[DFT (PBEsol)] Cs6TeSF2 (Fm-3m): volume = 36.3 Å³/atom
[r2SCAN meta-GGA] La₃ZnO₄ (lanthanum zinc oxide) (No. 215): energy of formation = -2.64 eV/atom
[DFT (PBEsol)] Ba3Hf2SnO9 (P4/mmm), N substituting for O (site 2 of 4), 11.1% N: lattice constant a = 4.153 Å, lattice constant c = 12.49 Å, mean distance from the doped site to its 2 nearest neighbours = 2.115 Å, change in volume per atom = 1.274 %
[DFT (PBE)] FeSi-type GeRu, (001) face, 4.8 Å film: surface energy = 1.26 J/m2